Computed values

| crystal | case | method | remark | result |
|---|---|---|---|---|
| Si in place of Al at the 180° domain wall on (10-10) in wurtzite AlN | the zigzag inversion boundary IDB*, charge +1, one defect per 93 Å² of wall | LDA on r2SCAN+rVV10 geometries | not checked against measurements; uncorrected for its images' field, which can attract the wall | binding energy to the wall (positive if they attract) 0.092 eV; size of its energy difference between the two domains 0.000 eV |
| reaction Al(CH3)3* → Al(CH3)2* + CH3* on Al/Ni-terminated NiAl(110) precovered with 7.5 Cl per nm² | 0.94 nm² cell | optB88-vdW//rev-vdW-DF2 | this method puts whole depositions too far uphill; the layer rearranges into a higher form than its reference, and a lower one may exist | reaction energy (each species adsorbed separately) -0.48 eV |
| the gas-phase reaction W(CH3)6 → W(CH3)5 + CH3 | - | optB88-vdW//PBE0-D3(BJ) | - | reaction enthalpy at 298 K 160.3 kJ/mol |
| O-atom loss on electron ionization of gaseous IO2 (products: IO⁺ + O + 2 e⁻) | - | ωB97M-V//ωB97X-D3(BJ) | not checked against measurements | thermochemical threshold energy at 0 K 12.01 eV |
| amorphous Al2O3 with 7.2 OH per nm² | band of the umbrella of CH3 bonded to Si (3 modes per cell) at the reacting site after the step O-H* + SiMe3(NMe2) → O-SiMe3* + HNMe2, 1.1 nm² cell | GGA-PBEsol | not checked against measurements; one small patch, and a learned potential made the glass; the product may have lower forms | infrared intensity (per cell, field normal to the surface) 38 km/mol |
| Rb + Lu system (two neutral atoms in free space) | lowest electronic state found, head-on collision, by centre-of-mass energy | scalar-relativistic PBE0 | not checked against measurements | distance of closest approach (at 1 eV) 2.594 Å; distance of closest approach (at 3 eV) 2.239 Å; distance of closest approach (at 10 eV) 1.850 Å; distance of closest approach (at 30 eV) 1.519 Å; distance of closest approach (at 100 eV) 1.190 Å; distance of closest approach (at 300 eV) 0.928 Å |
| atomic N adsorbed on Si-terminated CoSi2(111) precovered with 5.4 SiCl per nm² | 1.12 nm² cell | rev-vdW-DF2 | this method missed its lab check on clean surfaces; the surface itself rearranges | change in adsorption energy from the clean surface (positive if weaker) 0.44 eV |
| heavily doped Ge (Fd-3m) with As substituting for 1.85% of the host atoms (8.1×10²⁰ cm⁻³) | periodic array of neutral dopants, at the undoped r2SCAN lattice, no spin-orbit coupling, conduction band edge taken at L | LAK on r2SCAN geometries | not checked against measurements | shift of the valence band edge on doping (aligned at the host's cores) -0.065 eV; spectral weight kept by the valence band edge 99 %; share of the valence band edge on As 1.4 %; shift of the conduction band edge on doping (aligned at the host's cores) -0.132 eV; spectral weight kept by the conduction band edge 90 %; share of the conduction band edge on As 5.5 % |
| substitutional Sb on the Ga site in freestanding GaTe monolayer | - | r2SCAN+rVV10 | - | most stable charge with Fermi level in mid gap 0.00 e |
| noncentrosymmetric orthorhombic Pca2₁ polymorph of ZrO2 | (111) film at -1% biaxial strain, uniform polarization reversal with the polar and spacer layers swapping roles | DFT-LDA | the same calculation in r2SCAN+rVV10 missed its lab check; real films switch at far lower fields | intrinsic coercive field from the path's steepest slope (forward) 10.6 MV/cm; intrinsic coercive field from the path's steepest slope (backward) 10.6 MV/cm |
| α-cristobalite SiO2(101) with a single-silanol density of 4.9 nm⁻² | reaction O-H* + TiBr4 → O-TiBr3* + HBr (first ligand exchange), 1.63 nm² cell | HSE06-D3(BJ)//r2SCAN+rVV10 | not checked against measurements | adsorption energy before reaction (negative if bound) -0.84 eV; reaction energy (from the separated reactants to the separated products) -0.44 eV; reaction energy (from the separated reactants to the adsorbed products, before desorption) -0.90 eV; desorption energy of the gaseous product 0.46 eV |
| electron-impact fragmentation of GeFCl gas into the cation GeF⁺ and the atomic anion Cl⁻ | - | ωB97M-V//ωB97X-D3(BJ) | not checked against measurements | thermochemical threshold energy at 0 K 8.07 eV |
| amorphous multicomponent oxide with In, Ga and Zn cations in a mole ratio of 3:1:2 | O atom (bonded to 2 In and 2 Zn; 3.52 Å from the defect) at an O vacancy holding one H (charge -1; as H on metal; the missing O was bonded to 1 In, 1 Ga and 2 Zn; nearest metals Zn at 1.9 Å, Ga at 1.9 Å, Zn at 2.4 Å, In at 3.2 Å and Ga at 3.4 Å) | LAK on r2SCAN geometries | such values missed their lab check; a learned potential made the glass; it may ionize in a larger cell; metals trap two of the electrons, and in HSE06 such forms are almost never as stable as charge +1 | quadrupole coupling C_Q of ¹⁷O -1.50 MHz |
| gas-phase dissociative electron attachment e⁻ + AsH2(NHtBu) → AsH2 + NHtBu⁻ | - | B2GP-PLYP-D3(BJ)//ωB97X-D3(BJ) | not checked against measurements | thermochemical threshold energy at 0 K 1.79 eV |
| surface reaction TiF4* + AlH2* → AlH2F* + TiF3* on the Al-terminated γ-TiAl(110) surface | - | rev-vdW-DF2 | this method missed its lab check | activation barrier from the separately adsorbed reactants 0.65 eV |
| wurtzite AlN containing 33.3 at.% indium relative to total cations | (0001) film at -2% biaxial strain, one quasi-random Al32In16N48 cell | DFT-LDA | not checked against measurements | lattice constant a 3.155 Å; lattice constant c 5.262 Å |